Calculated properties

- Ga2NbV2 (P4/mbm, no. 127), -2.4% [110] uniaxial strain: DFT-HSE06 volume 14.6 Å³/atom
- MoTiY2CSi2 (Cm, no. 8), Cm ordering, 100% unlike pairs: MACE-MPA-0 (machine-learned potential) volume 17.5 Å³/atom
- B8P6SbAs (Amm2), -3.6% uniaxial strain along [001]: DFT-PBEsol volume 12.2 Å³/atom
- InLa2O2 (I4/mmm, no. 139), -1.6% biaxial strain parallel to (001): DFT-HSE06 volume 24.3 Å³/atom